compound & space group & system & method & remark & ΔE$_{f}$ [eV] \\
\hline
PdNiGe & P4/nmm & neutral Pd vacancy, 24-atom cell, from the pure elements & PBEsol & - & 1.6 \\
W4S5Se3 & P3m1 & neutral S vacancy (site 1 of 5), 36-atom cell, from the pure elements & PBE+D3(BJ) & - & 3.6 \\
PdPtSbBi & P3m1 & neutral Sb vacancy ($\mathrm{V_{Sb}}$), 36-atom cell, from the pure elements & PBE & - & 1.5 \\
Sn$_{3}$Ge$_{5}$ & R3m & neutral Sn vacancy ($\mathrm{V_{Sn}}$) (site 1 of 3), 32-atom cell, Ge-rich & PET-MAD-S 1.6 (machine-learned potential) & - & 2.9 \\
GaAl$_{2}$As$_{3}$ & Imm2 & neutral Al interstitial ($\mathrm{Al_{i}}$), 30-atom cell, from the pure elements & PBEsol & - & 3.0 \\
cubic spinel ZnGa$_{2}$O$_{4}$ & - & neutral Zn vacancy ($\mathrm{V_{Zn}}$), 28-atom cell, from the pure elements & PBE & doubtful: it includes the strain energy of another functional's geometry & 6.2 \\
Ga$_{3}$Al$_{2}$P$_{5}$ & Cm & neutral Ga interstitial ($\mathrm{Ga_{i}}$), 30-atom cell, from the pure elements & PBE & - & 3.6 \\
CuAlCr$_{4}$S$_{8}$ & F$\bar{4}$3m & neutral S vacancy ($\mathrm{V_{S}}$) (next to 3 Cr and 1 Cu), 28-atom cell, from the pure elements & MACE-MPA-0 (machine-learned potential) & - & 2.8 \\
MgCu2-type ZrW$_{2}$ & - & neutral W vacancy ($\mathrm{V_{W}}$), 24-atom cell, W-rich & PBEsol & doubtful: it includes the strain energy of another functional's geometry & 4.5 \\
Cu$_{2}$ZnSnS$_{4}$ & I$\bar{4}$ & neutral Cu vacancy ($\mathrm{V_{Cu}}$) (site 2 of 2), 32-atom cell, from the pure elements & PET-OMat-S (machine-learned potential) & - & 0.6 \\
RhF$_{3}$ & R$\bar{3}$c & neutral Rh vacancy ($\mathrm{V_{Rh}}$), 32-atom cell, Rh-rich & PET-OMat-S (machine-learned potential) & - & 3.3 \\
Ge$_{7}$S$_{2}$SeTe$_{4}$ & Cm & neutral Ge vacancy ($\mathrm{V_{Ge}}$) (site 3 of 7), 42-atom cell, from the pure elements & PBE & - & 0.7 \\
Cd$_{3}$HgS$_{4}$ & P3m1 & neutral Cd vacancy ($\mathrm{V_{Cd}}$) (site 2 of 3), 32-atom cell, from the pure elements & MACE-MPA-0 (machine-learned potential) & - & 3.0 \\
wurtzite AlP & P63mc & neutral Al-on-P antisite, 36-atom cell, P-rich & LDA & doubtful & 5.6 \\
rhombohedral Al$_{4}$C$_{3}$ & R$\bar{3}$m & neutral Al-on-C antisite ($\mathrm{Al_{C}}$) (6-fold site), under -1.5% of biaxial strain in the (0001) plane, 28-atom cell, C-rich & vdW-DF-cx & doubtful: it includes the strain energy of another functional's geometry & 6.0 \\
GaP & R-3m & neutral P vacancy, under +0.75% of biaxial strain in the (0001) plane, 28-atom cell, Ga-rich & SCAN & doubtful: it includes the strain energy of another functional's geometry & 2.3 \\
diamond-cubic Ge & Fd$\bar{3}$m & neutral interstitial H ($\mathrm{H_{i}}$), 32-atom cell, from the pure elements & PBE & doubtful: it includes the strain energy of another functional's geometry & 1.8 \\
Mo4SeS7 & Cm & neutral Se-on-S antisite (site 2 of 7), 24-atom cell, from the pure elements & MACE-MPA-0+D3(BJ) (machine-learned potential) & - & 0.5 \\
LiH & R$\bar{3}$m & neutral Li vacancy ($\mathrm{V_{Li}}$), under -2.4% of biaxial strain in the (111) plane, 54-atom cell, H-rich & PBE+D3(BJ) & doubtful: it includes the strain energy of another functional's geometry & 2.5 \\
Li2AgIn & F-43m & neutral Li-on-In antisite, 32-atom cell, from the pure elements & WC & doubtful: it includes the strain energy of another functional's geometry & 0.8 \\
V2AlC MAX phase & P63/mmc & neutral Al vacancy, 32-atom cell, from the pure elements & PBEsol & doubtful & 3.1 \\
Hf$_{2}$ZrTiO$_{8}$ & I$\bar{4}$2m & neutral Hf vacancy ($\mathrm{V_{Hf}}$), 24-atom cell, from the pure elements & PBEsol & - & 15.4 \\
MgZn$_{3}$Te$_{4}$ & P$\bar{4}$3m & neutral Mg vacancy ($\mathrm{V_{Mg}}$), 32-atom cell, from the pure elements & PBE & - & 3.1 \\
WO$_{3}$ & P$\bar{4}$2$_{1}$m & neutral interstitial Li ($\mathrm{Li_{i}}$), 32-atom cell, W-rich & revPBE & doubtful: it includes the strain energy of another functional's geometry & -2.1 \\